DFT results

We ran HSE06 on CoCrN₂ (P6₃mc) and found that its theoretical band gap is 0.00 eV.
When BaLaNi2Bi2 (P-3m1) is calculated with HISS, the theoretical band gap is 0.00 eV.
We ran WC on CGaSc₂Zr (P4/mmm) and found that its theoretical band gap is 0.00 eV.
When As₃Ga₃InP (Amm2) is calculated with HSE06, the theoretical band gap is 0.83 eV.
We ran r²SCAN on CrNi₂ (P6₃/mmc) (in the CrRh₂ lattice) and found that its theoretical band gap is 0.00 eV.
When Al₂STe₂ (Imm2) is calculated with evGW@r2SCAN, the theoretical band gap is 3.79 eV.
We ran HSE06 on zinc metatitanate (Pnma) (in the ZnZrO₃ lattice) (remark: doubtful: a control may not isolate what it is meant to, or may not be quite as described) and found that its theoretical band gap is 3.63 eV. As measured, unstrained ZnTiO3 (R-3) has a band gap of 3.06 eV.
We ran LDA on IrMoSr (P4/nmm) and found that its theoretical band gap is 0.00 eV.